Simulation summary

When Ti2Au2AlIn [Amm2] is calculated with SG4 (remark: doubtful: the average over energy may be far from the value at the Fermi level itself, and can even change the other way), the DOS within ~0.4 eV of E_F is 0.869 states/eV per atom.

We ran GGA-PBEsol on Co5Cu2(11-20) [R-3m] (6.2 Å film) and found that its magnetic moment per atom is 1.2 Bohr magnetons per atom.

We ran r²SCAN on ScCoBN(1 0 0) [P4/nmm] (6.6 Å film) and found that its computed E_g is 0.0 eV.

When Cr3Si-type Ta3Si is calculated with MS1, the DOS within ~0.4 eV of E_F is 0.899 states/eV per atom.

When the Pb_Sn defect in a sheet of Sn2HfF8 (1 in 8) is calculated with HISS, the computed max. energy gap near E_F is 6.132 eV and the computed E_LUMO − E_HOMO is 6.132 eV.

When Ca4AlSn3(1 0 1) [I4/mcm] (10.6 Å film) is calculated with LDA, the computed E_g is 0.2 eV.

We ran r²SCAN on Hf2CN4(10-11) [P-3m1] (11.3 Å film) and found that its surface energy σ is 1.0 J m⁻².

We ran MACE-MPA-0 (machine-learned potential) on Ca2LaNi [P4mm] (remark: without LO-TO splitting) and found that its maximum zone-center phonon frequency (no LO-TO splitting) is 158 1/cm.